First-principles data

monoclinic Fr2N2Br in No. 12, (010) slab, 5.0 Å thin film by r²SCAN -> mean nearest-neighbour (NN) spacing 2.442 Å, film thickness t from the outermost nuclear positions 2.825 Å, shortest interatomic distance d_min 1.167 Å
orthorhombic Al3Ca2 in No. 43, (100) slab, 7.6 Å thin film by LDA (remark: doubtful: it includes the strain energy of another functional's geometry) -> surface energy γ 0.9 J/m^2